First-principles data

Within LAK on r²SCAN geometries, an O atom (bonded to 2 Ga and 1 Zn; 3.70 Å from the defect) at interstitial H (charge +1; as a hydroxyl; nearest metals Zn at 2.5 Å, In at 2.5 Å, Ga at 2.5 Å, Zn at 2.6 Å and In at 2.7 Å) in In-Ga-Zn oxide (amorphous, 1:3:2 metal atomic ratio) (remark: such values missed their lab check; a learned potential made the glass) is found to have a quadrupole coupling C_Q of ¹⁷O of 4.88 MHz.
An O atom (bonded to 1 Ga and 3 Zn; 3.66 Å from the defect) at an O vacancy holding two H (charge 0; as two H on metals; the missing O was bonded to 1 Ga and 2 Zn; nearest metals Zn at 1.7 Å, Ga at 2.2 Å, Zn at 2.6 Å, Zn at 3.3 Å and Ga at 3.7 Å) in low-density a-InGaZnO4 model with ρ = 5.53 g·cm⁻³ was studied in DFT (r2SCAN) (remark: such values missed their lab check; a learned potential made the glass; includes a lasting rearrangement of the glass), where its quadrupole coupling C_Q of ¹⁷O equals 2.17 MHz and its field-gradient asymmetry η equals 0.49.
An O atom (bonded to 2 In, 1 Ga and 1 Zn; 3.37 Å from the defect) at interstitial H (charge -1; as a hydroxyl; nearest metals In at 2.4 Å, Zn at 2.6 Å, In at 2.8 Å, In at 2.8 Å and In at 3.1 Å) in amorphous In-Ga-Zn oxide (In:Ga:Zn = 4:1:1) was studied in LAK on r²SCAN geometries (remark: such values missed their lab check; a learned potential made the glass; metals trap two of the electrons, and in HSE06 such forms are almost never as stable as charge +1; includes a lasting rearrangement of the glass), where its quadrupole coupling C_Q of ¹⁷O equals 2.61 MHz.
An O atom (bonded to 3 In; 2.65 Å from the defect) at an O vacancy (charge 0; the missing O was bonded to 3 In; nearest metals In at 1.9 Å, In at 2.4 Å, In at 3.1 Å, In at 3.7 Å and In at 3.8 Å) in amorphous-phase In2O3 was studied in DFT (r2SCAN) (remark: such values missed their lab check; a learned potential made the glass; the structure isn't a minimum in HSE06; it may ionize in a larger cell; includes a lasting rearrangement of the glass), where its quadrupole coupling C_Q of ¹⁷O equals 3.69 MHz and its field-gradient asymmetry η equals 0.66.
An O atom (bonded to 1 In, 1 Ga and 1 Zn; 2.74 Å from the defect) at an O vacancy (charge +2; the missing O was bonded to 1 In and 2 Ga; nearest metals Ga at 2.6 Å, In at 2.7 Å, Ga at 3.1 Å, Ga at 3.3 Å and Zn at 3.4 Å) in In-Ga-Zn oxide (amorphous, 1:4:1 metal atomic ratio) was studied in LAK on r²SCAN geometries (remark: such values missed their lab check; a learned potential made the glass; includes a lasting rearrangement of the glass; the sign means little, as η is near 1), where its quadrupole coupling C_Q of ¹⁷O equals -4.21 MHz.
Within HSE06 on r²SCAN geometries, an O atom (bonded to 1 In and 3 Ga; 3.44 Å from the defect) at interstitial H (charge -1; as H on metal; nearest metals In at 1.9 Å, In at 2.0 Å, Ga at 2.6 Å, In at 2.9 Å and Ga at 3.4 Å) in a-InGaO (In:Ga = 1:1) (remark: such values missed their lab check; a learned potential made the glass; usually not the lowest form at this charge; includes a lasting rearrangement of the glass) is found to have a quadrupole coupling C_Q of ¹⁷O of -2.22 MHz.
Within LAK on r²SCAN geometries, an O atom (bonded to 2 In and 1 Ga; 3.09 Å from the defect) at an O vacancy holding one H (charge -1; as H on metal; the missing O was bonded to 3 In and 1 Ga; nearest metals Ga at 1.6 Å, In at 2.3 Å, In at 2.6 Å, In at 3.0 Å and In at 3.6 Å) in amorphous In-Ga oxide (In:Ga = 3:1) (remark: such values missed their lab check; a learned potential made the glass; it may ionize in a larger cell; metals trap two of the electrons, and in HSE06 such forms are almost never as stable as charge +1) is found to have a quadrupole coupling C_Q of ¹⁷O of 4.63 MHz.
Within HSE06 on r²SCAN geometries, an O atom (bonded to 3 In and 1 Ga at 1.98 to 2.23 Å) in In-Ga-Zn oxide (amorphous, 1:2:1 metal atomic ratio) (sample 4, generated by quenching, no defect introduced) (remark: such values missed their lab check; a learned potential made the glass) is found to have a quadrupole coupling C_Q of ¹⁷O of 1.72 MHz.
Within LAK on r²SCAN geometries, an O atom (bonded to 3 In and 1 Ga at 1.91 to 2.36 Å) in In-Ga-Zn oxide (amorphous, 2:1:1 metal atomic ratio) (sample 3, generated by quenching, no defect introduced) (remark: such values missed their lab check; a learned potential made the glass) is found to have a quadrupole coupling C_Q of ¹⁷O of 3.08 MHz.
An O atom (bonded to 2 In and 1 Ga; 3.45 Å from the defect) at interstitial H (charge -1; as H on metal; nearest metals Ga at 1.6 Å, In at 2.5 Å, Ga at 3.0 Å, Ga at 3.2 Å and Ga at 3.5 Å) in a-InGaO (In:Ga = 1:5) was studied in DFT (r2SCAN) (remark: such values missed their lab check; a learned potential made the glass; usually not the lowest form at this charge), where its quadrupole coupling C_Q of ¹⁷O equals 4.72 MHz and its field-gradient asymmetry η equals 0.79.
Within HSE06 on r²SCAN geometries, an O atom (bonded to 3 In and 1 Zn; 2.75 Å from the defect) at interstitial H (charge +1; as a hydroxyl; nearest metals Zn at 2.4 Å, In at 2.7 Å, In at 2.7 Å, Zn at 2.8 Å and In at 2.9 Å) in a-InZnO (In:Zn = 2:1) (remark: such values missed their lab check; a learned potential made the glass; includes a lasting rearrangement of the glass; the sign means little, as η is near 1) is found to have a quadrupole coupling C_Q of ¹⁷O of 3.00 MHz.
Within LAK on r²SCAN geometries, an O atom (bonded to 2 In, 1 Ga and 1 Zn; 2.64 Å from the defect) at an O vacancy holding one H (charge -1; as H on metal; the missing O was bonded to 2 In and 1 Zn; nearest metals In at 1.6 Å, In at 2.1 Å, In at 2.2 Å, Zn at 2.6 Å and Zn at 3.1 Å) in In-Ga-Zn oxide (amorphous, 3:1:1 metal atomic ratio) (remark: such values missed their lab check; a learned potential made the glass; it may ionize in a larger cell; metals trap two of the electrons, and in HSE06 such forms are almost never as stable as charge +1) is found to have a quadrupole coupling C_Q of ¹⁷O of -0.60 MHz.
An O atom (bonded to 1 Ga and 2 Zn at 1.79 to 1.93 Å) in a-GaZnO (Ga:Zn = 1:2) (sample 2, generated by quenching, no defect introduced) was studied in HSE06 on r²SCAN geometries (remark: such values missed their lab check; a learned potential made the glass), where its quadrupole coupling C_Q of ¹⁷O equals 4.81 MHz.
Within HSE06 on r²SCAN geometries, an O atom (bonded to 2 In and 1 Ga; 3.03 Å from the defect) at an O vacancy (charge 0; the missing O was bonded to 2 In and 1 Ga; nearest metals In at 1.7 Å, In at 1.7 Å, Ga at 2.6 Å, Ga at 3.1 Å and Ga at 3.3 Å) in a-InGaO (In:Ga = 2:1) (remark: such values missed their lab check; a learned potential made the glass; it may ionize in a larger cell) is found to have a quadrupole coupling C_Q of ¹⁷O of 5.64 MHz.
Within HSE06 on r²SCAN geometries, an O atom (bonded to 2 Ga and 1 Zn at 1.85 to 1.90 Å) in amorphous In-Ga-Zn oxide (In:Ga:Zn = 1:1:2) (defect-free, quenched sample 1) (remark: such values missed their lab check; a learned potential made the glass) is found to have a quadrupole coupling C_Q of ¹⁷O of 5.36 MHz.
Within HSE06 on r²SCAN geometries, an O atom (neighbours Ga at 1.91 Å (which has 4 O), In at 2.14 Å (5 O), In at 2.14 Å (5 O); 2.58 Å from the defect) at an O vacancy (charge +2; the missing O was bonded to 3 In; nearest metals In at 2.1 Å, In at 2.2 Å, In at 2.6 Å, In at 2.7 Å and Zn at 3.6 Å) in In-Ga-Zn oxide (amorphous, 3:1:2 metal atomic ratio) (remark: such values missed their lab check; a learned potential made the glass; the sign means little, as η is near 1) is found to have a quadrupole coupling C_Q of ¹⁷O of -4.79 MHz and a field-gradient asymmetry η of 1.
An O atom (neighbours Ga at 1.86 Å (which has 4 O), Zn at 1.95 Å (5 O), Ga at 2.03 Å (4 O), Ga at 2.09 Å (5 O); 3.92 Å from the defect) at an O vacancy holding two H (charge 0; as two H on metals; the missing O was bonded to 3 Ga; nearest metals Ga at 1.9 Å, Ga at 2.0 Å, Ga at 2.4 Å, Ga at 3.3 Å and Ga at 3.4 Å) in a-GaZnO (Ga:Zn = 2:1) was studied in HSE06 on r²SCAN geometries (remark: such values missed their lab check; a learned potential made the glass; the sign means little, as η is near 1), where its quadrupole coupling C_Q of ¹⁷O equals -2.30 MHz and its field-gradient asymmetry η equals 0.92.
Within HSE06 on r²SCAN geometries, an O atom (bonded to 2 In, 1 Ga and 1 Zn; 3.10 Å from the defect) at an O vacancy holding one H (charge -1; as H on metal; the missing O was bonded to 1 Ga and 2 Zn; nearest metals In at 1.6 Å, In at 1.8 Å, Zn at 1.9 Å, Zn at 3.5 Å and In at 3.6 Å) in In-Ga-Zn oxide (amorphous, 5:1:3 metal atomic ratio) (remark: such values missed their lab check; a learned potential made the glass; it may ionize in a larger cell; metals trap two of the electrons, and in HSE06 such forms are almost never as stable as charge +1) is found to have a quadrupole coupling C_Q of ¹⁷O of 1.98 MHz.
Within HSE06 on r²SCAN geometries, an O atom (bonded to 3 In and 1 Zn; 2.48 Å from the defect) at interstitial H (charge -1; as H on metal; nearest metals Ga at 1.8 Å, In at 2.0 Å, Zn at 2.4 Å, In at 2.5 Å and Ga at 2.8 Å) in In-Ga-Zn oxide (amorphous, 3:2:1 metal atomic ratio) (remark: such values missed their lab check; a learned potential made the glass; usually not the lowest form at this charge; includes a lasting rearrangement of the glass) is found to have a quadrupole coupling C_Q of ¹⁷O of -2.47 MHz.
Within DFT (r2SCAN), an O atom (bonded to 2 In and 2 Zn at 1.93 to 2.19 Å) in amorphous In-Ga-Zn oxide (In:Ga:Zn = 1:1:4) (defect-free, quenched sample 2) (remark: such values missed their lab check; a learned potential made the glass) is found to have a quadrupole coupling C_Q of ¹⁷O of 3.12 MHz and a field-gradient asymmetry η of 0.48.
An O atom (bonded to 1 In, 2 Ga and 1 Zn at 1.90 to 2.19 Å) in In-Ga-Zn oxide (amorphous, 5:1:6 metal atomic ratio) (sample 1, generated by quenching, no defect introduced) was studied in DFT (r2SCAN) (remark: such values missed their lab check; a learned potential made the glass), where its quadrupole coupling C_Q of ¹⁷O equals 2.67 MHz and its field-gradient asymmetry η equals 0.67.
Within HSE06 on r²SCAN geometries, an O atom (bonded to 1 In and 3 Zn; 3.33 Å from the defect) at an O vacancy holding two H (charge +2; as one H on metal and a hydroxyl; the missing O was bonded to 2 In and 2 Zn; nearest metals In at 2.2 Å, In at 2.6 Å, Zn at 2.7 Å, Zn at 3.0 Å and In at 3.8 Å) in In-Ga-Zn oxide (amorphous, 2:1:2 metal atomic ratio) (remark: such values missed their lab check; a learned potential made the glass; the structure isn't a minimum in HSE06) is found to have a quadrupole coupling C_Q of ¹⁷O of -3.26 MHz.
An O atom (bonded to 2 In and 2 Ga at 1.92 to 2.40 Å) in a-InGaO (In:Ga = 1:2) (sample 2, generated by quenching, no defect introduced) was studied in r²SCAN with semicore states (remark: such values missed their lab check; a learned potential made the glass), where its quadrupole coupling C_Q of ¹⁷O equals 1.77 MHz.
An O atom (neighbours Ga at 1.84 Å (which has 4 O), Zn at 1.92 Å (4 O), Zn at 2.10 Å (4 O), Zn at 2.21 Å (4 O); 2.52 Å from the defect) at interstitial H (charge -1; as H on metal; nearest metals Zn at 1.7 Å, Zn at 1.8 Å, Ga at 2.5 Å, Zn at 3.1 Å and Ga at 3.3 Å) in a-GaZnO (Ga:Zn = 1:1) was studied in HSE06 on r²SCAN geometries (remark: such values missed their lab check; a learned potential made the glass; usually not the lowest form at this charge), where its quadrupole coupling C_Q of ¹⁷O equals -4.40 MHz and its field-gradient asymmetry η equals 0.24.
An O atom (bonded to 3 In; 2.69 Å from the defect) at interstitial H (charge -1; as a hydroxyl; nearest metals In at 2.6 Å, In at 2.8 Å, Zn at 2.8 Å, In at 2.9 Å and Zn at 3.0 Å) in amorphous In-Ga-Zn oxide (In:Ga:Zn = 4:2:3) was studied in DFT (r2SCAN) (remark: such values missed their lab check; a learned potential made the glass; it may ionize in a larger cell; metals trap two of the electrons, and in HSE06 such forms are almost never as stable as charge +1), where its quadrupole coupling C_Q of ¹⁷O equals 5.15 MHz and its field-gradient asymmetry η equals 0.34.
Within LAK on r²SCAN geometries, an O atom (bonded to 3 In and 1 Zn; 2.93 Å from the defect) at an O vacancy (charge 0; the missing O was bonded to 2 In and 3 Zn; nearest metals Zn at 2.0 Å, In at 2.0 Å, Zn at 2.1 Å, In at 2.2 Å and Zn at 2.5 Å) in a-InZnO (In:Zn = 1:2) (remark: such values missed their lab check; a learned potential made the glass; it may ionize in a larger cell) is found to have a quadrupole coupling C_Q of ¹⁷O of -2.14 MHz.
An O atom (bonded to 4 In; 3.37 Å from the defect) at an O vacancy (charge +2; the missing O was bonded to 3 In; nearest metals In at 2.1 Å, In at 2.3 Å, In at 2.5 Å, In at 2.9 Å and In at 3.4 Å) in In-Ga-Zn oxide (amorphous, 10:1:1 metal atomic ratio) was studied in LAK on r²SCAN geometries (remark: such values missed their lab check; a learned potential made the glass; the sign means little, as η is near 1), where its quadrupole coupling C_Q of ¹⁷O equals 2.16 MHz.
An O atom (bonded to 4 Zn; 3.44 Å from the defect) at interstitial H (charge +1; as a hydroxyl; nearest metals Zn at 2.6 Å, Zn at 2.7 Å, Zn at 2.8 Å, Zn at 3.0 Å and Zn at 3.0 Å) in a-GaZnO (Ga:Zn = 1:5) was studied in HSE06 on r²SCAN geometries (remark: such values missed their lab check; a learned potential made the glass; includes a lasting rearrangement of the glass), where its quadrupole coupling C_Q of ¹⁷O equals -1.81 MHz.